{"formula": "Cu1 O2 Sn1", "case": "free-standing 2D crystal, uniaxial strain εyy = -0.8%, y in-plane and ⊥ shortest lattice vector", "xc": "DFT (PBEsol)", "remark": "doubtful", "vacuum work function [eV]": 5.28}